Calculated properties

Calculations on SrZnNBr (space group R-3m) with TASK yield a CBM effective mass of 0.25 m_e. Calculations on In2Ga3N5 (space group I-4m2) with HSE06 yield a CBM effective mass of 0.14 m_e. Calculations on In3Al5P6As2 (space group R3m) with HSE06 yield a CBM effective mass of 0.35 m_e. Calculations on GaSnO3 (space group P-31m) with HSE06 yield a CBM effective mass of 0.25 m_e. With GLLB-SC, we obtain for MgZn3Se4 (space group P-43m) a CBM effective mass of 0.15 m_e. With LDA, we obtain for Mg2LiInS4 (space group I-42m) a CBM effective mass of 0.28 m_e. Calculations on Sr5S4Te (space group I4/m) with BEEF-vdW (remark: doubtful) yield a CBM effective mass of 0.44 m_e. With LDA, we obtain for Ca8N2P2TeSe (space group Amm2) a CBM effective mass of 0.30 m_e. With rVV10, we obtain for Sn4S5Se3 (space group P3m1) a CBM effective mass of 0.34 m_e. With TASK, we obtain for CdHgZn2Te4 (space group Cm) a CBM effective mass of 0.11 m_e. With TASK, we obtain for Cu2HgSiS4 (space group I-42m) a CBM effective mass of 0.25 m_e. With PBEsol, we obtain for LaPbO2Cl (space group I4mm) a CBM effective mass of 0.49 m_e. With PBEsol+D3(BJ)-ATM, we obtain for MgHfIrGa (space group F-43m) a CBM effective mass of 1.45 m_e. Calculations on Be2Hg2SeS3 (space group Pm) with r2SCAN yield a CBM effective mass of 0.19 m_e. With r2SCAN, we obtain for MgHgS2 (space group R-3m) a CBM effective mass of 0.29 m_e. With r2SCAN, we obtain for InCu3S2 (space group C2/m) a CBM effective mass of 0.39 m_e.